Calculated properties

Calculations on the (010) face of MnP-type CrP (7.5 Å film) with DFT-PBE (remark: doubtful) yield a work function of 4.5 eV.
With DFT-PBEsol, we obtain for the (001) face of KF (Fm-3m) (10.8 Å film) (remark: doubtful: it includes the strain energy of another functional's geometry) an E_surf of 0.2 J m⁻².
Calculations on Mg replacing Sn (site 1 of 2) in SnSi2Ge3 (P3m1) (1 in 8) with DFT (LDA) yield a theoretical gap between the highest occupied and lowest unoccupied levels of 0.000 eV.
Calculations on the (11-20) face of Al2AsSb (R3m) (10.5 Å film) with DFT-r2SCAN (remark: doubtful: it includes the strain energy of another functional's geometry) yield an E_surf of 0.7 J m⁻².
With DFT-PBE, we obtain for an ultrathin sheet of Ge2SSe (P21/m) (3 layers) a CBM depth below vacuum of 3.6 eV.
With DFT-PBEsol, we obtain for Mn replacing Fe in Al9Fe2Ba (P6/mmm) (1 in 4) a density of states within about 0.4 eV of the Fermi energy of 0.588 states/eV per atom, a spin polarisation in the vicinity of the Fermi level of -13.30 %, a cell spin magnetic moment of 1.728 μ_B and a maximum spin magnetic moment on a single atom of 1.080 μ_B.
With DFT-r2SCAN, we obtain for an ultrathin sheet of GaS (R-3m) (2 layers) an ionisation energy of 6.2 eV. As measured, GaS (P63/mmc) has an ionisation energy of 6.5 eV.
With DFT-r2SCAN, we obtain for an ultrathin sheet of Ge4Se3S a CBM depth below vacuum of 3.1 eV.
Calculations on the (11-20) face of 2H-GaP (3.8 Å film) with DFT-PBEsol yield a CBM depth below vacuum of 3.9 eV. Experimentally, GaP (F-43m) has an electron affinity of 4 eV (300 K).
Calculations on SnSi2GeO8 (Pmmm) with DFT (LDA) (remark: doubtful: it includes the strain energy of another functional's geometry) yield a ΔE_mix vs. Pmmm SnSi3O8 and Pmmm SnGe3O8 of 34.14 meV/atom.
With revPBE, we obtain for the (100) face of TaLaSr2As4 (C2/m) (21.4 Å film) (remark: doubtful) a density of states within about 0.2 eV of the Fermi energy of 0.288 states/eV per atom.
With HSE06@PBE, we obtain for the (010) face of ZnCd2S2Se (Cm) (8.0 Å film) an ionisation energy of 6.5 eV.